Computed values

Within r2SCAN, antifluorite lithium telluride is found to have a formation energy of -1.20 eV per atom. When Li2Te (Fm-3m) is measured, the formation enthalpy is -85 kcal/mol (298 K).
Within HSE06, Ca4PBr5 (C2/m) is found to have a computed least direct gap of 2.97 eV.
barium digermanate (P21/c) was studied in r2SCANh, where its formation energy equals -2.22 eV per atom.
Within HSE06, SrTiTeO6 (P312) is found to have a computed least direct gap of 4.49 eV.
Sc3ZnO (Pm-3m) was studied in r2SCAN, where its resistivity at 300 K of a square wire 8 nm wide in r2SCAN, with any correction for spin-orbit coupling equals 38.9 μΩ cm, its Drude lifetime of the electrons at 300 K in r2SCAN, with any correction for spin-orbit coupling equals 22.6 fs, its phonon-limited resistivity at 77 K by Ziman's formula equals 2.24 μΩ cm, its plasma energy in r2SCAN, with any correction for spin-orbit coupling equals 3.02 eV, its rise of the phonon-limited resistivity with temperature at 300 K in r2SCAN, with any correction for spin-orbit coupling equals 0.408 % per K and its ratio of the highest to the lowest resistivity by direction in r2SCAN, with any correction for spin-orbit coupling equals 1.00.
Li2ZnGeTe4 (I-4) was studied in r2SCAN+rVV10, where its lattice thermal conductivity along a at 300 K by the Boltzmann equation in r2SCAN equals 3.49 W/(m K), its lattice thermal conductivity along b at 300 K by the Boltzmann equation in r2SCAN equals 3.49 W/(m K), its lattice thermal conductivity along c at 300 K by the Boltzmann equation in r2SCAN equals 4.36 W/(m K), its free path beyond which half of the heat is carried at 300 K by the Boltzmann equation in r2SCAN equals 93.3 nm, its mean lattice thermal conductivity with one isotope of each element at 300 K by the Boltzmann equation in r2SCAN equals 3.85 W/(m K) and its share of the heat-carrying phonons' scattering that is by four-phonon collisions at 300 K by the Boltzmann equation in r2SCAN equals 18.1 %.
The (11-20) facet of PrAgAl2 (R-3m) was studied in r2SCAN, where its surface energy equals 1.20 J/m².
Within r2SCAN, Sr3Lu4O9 (R32) is found to have a density of 7.50 g/cm³, an energy above competing phases of 68 meV/atom and a cohesive energy of 6.50 eV/atom.
TiTa3C4 (Pm-3m) was studied in r2SCAN, where its bulk modulus equals 323 GPa.
Within HSE06, K4MnO4 (P-1) is found to have a computed least direct gap of 2.67 eV.
Within r2SCAN+U, majindeite (Mg2Mo3O8) is found to have a bulk modulus of 179 GPa.
Within Boltzmann equation in the hybrid HSE06, pyrochlore lutetium stannate (temperature: 300) is found to have a mean lattice thermal conductivity at 300 K by the Boltzmann equation in HSE06 of 2.34 W/(m K), a lattice thermal conductivity in its worst direction at 300 K by the Boltzmann equation in HSE06 of 2.34 W/(m K), a ratio of the best direction's lattice thermal conductivity to the worst's at 300 K by the Boltzmann equation in HSE06 of 1.00, a mean width of the phonons, as a share of their frequency, at 300 K by the Boltzmann equation in HSE06 of 5.74 % and a share of the lattice thermal conductivity that is tunnelling between modes at 300 K by the Boltzmann equation in HSE06 of 25.75 %.
Within r2SCAN, Mo3Mn3C (Fd-3m) is found to have a shear modulus of 125 GPa and a Young's modulus of 305 GPa.
Within AMSET (on r2SCAN's bands), Sr4CaO5 (I4/m) (wavelength: 266, thickness: 2000, diameter: 50, bias: 3, gap: HSE06, bands: semilocal) is found to have a mobility of electrons in the photodiode of 37.7 cm²/(V s) and a mobility of holes in the photodiode of 6.0 cm²/(V s).
Within Meep, on r2SCAN with the gap of HSE06, CaC2-III (C2/m) is found to have a wire-grid extinction ratio at 248 nm of 7.4 dB and a wire-grid transmittance at 248 nm of 76 %.
Within r2SCAN, FeIr8 (I4/mmm) is found to have a magnetic moment of 0.20 μB per atom.